First-principles data

According to r2SCAN, Sr2Ca2Ni13 in R-3m has an elastic shear modulus of 31 GPa and an elastic modulus (E) of 79 GPa.